MgCoGa₂ (No. 14)
functional: r²SCAN
shortest interatomic distance d_min: 2.366 angstrom

SnSe₃ (No. 11)
functional: GGA-PBEsol
shortest interatomic distance d_min: 2.239 angstrom

IrCo₇Ni₂ (No. 12)
functional: GGA-PBEsol
shortest interatomic distance d_min: 2.424 angstrom

K₂CaSn₂S₄ (No. 12)
functional: HSE06
shortest interatomic distance d_min: 2.474 angstrom

Pd₄Cu₃Sn₂ (No. 12)
functional: r²SCAN
shortest interatomic distance d_min: 2.522 angstrom

Pd₆Au₂Ag (No. 12)
functional: r²SCAN
shortest interatomic distance d_min: 2.770 angstrom

Y₃Cu₂Zn₄ (No. 12)
functional: r²SCAN
shortest interatomic distance d_min: 2.493 angstrom

Ca₂CuGe₂ (No. 12)
functional: GGA-PBEsol
shortest interatomic distance d_min: 2.480 angstrom

Mg₅VO₆ (No. 12)
functional: r²SCAN
shortest interatomic distance d_min: 2.075 angstrom

TiPt2Zn2 (C2/m)
functional: r²SCAN
shortest interatomic distance d_min: 2.564 angstrom

monoclinic Y₂O₃
functional: HSE06
shortest interatomic distance d_min: 2.184 angstrom

Rb2AuCuTe2 (C2/m)
functional: HSE06
shortest interatomic distance d_min: 2.470 angstrom

Au₃CuIn (No. 14)
functional: r²SCAN
shortest interatomic distance d_min: 2.637 angstrom

MgMnBi₂S₄Cl₂ (No. 12)
functional: HSE06
remark: not the ground state
shortest interatomic distance d_min: 2.534 angstrom

Ge2Si5C (Cm)
functional: r²SCAN
shortest interatomic distance d_min: 1.946 angstrom

Ti₄TaRu (No. 12)
functional: r²SCAN
shortest interatomic distance d_min: 2.529 angstrom

Ti₃TaNb (No. 12)
functional: r²SCAN
shortest interatomic distance d_min: 2.757 angstrom

In₅P₃As₂ (No. 5)
functional: r²SCAN
shortest interatomic distance d_min: 2.561 angstrom

Ni₅O₈ (No. 12)
functional: HSE06
remark: not the ground state
shortest interatomic distance d_min: 1.819 angstrom

Rb₂TcCl₂I₄ (No. 12)
functional: r²SCAN
shortest interatomic distance d_min: 2.341 angstrom

LiVSi₂O₆ clinopyroxene (No. 15)
functional: r²SCAN
shortest interatomic distance d_min: 1.599 angstrom

Ta₂RuSi₂ (No. 12)
functional: r²SCAN
shortest interatomic distance d_min: 2.284 angstrom

Ba2MnB2O6 (C2/m)
functional: HSE06
remark: not the ground state
shortest interatomic distance d_min: 1.375 angstrom

TiWO₃ (No. 12)
functional: r²SCAN
shortest interatomic distance d_min: 1.942 angstrom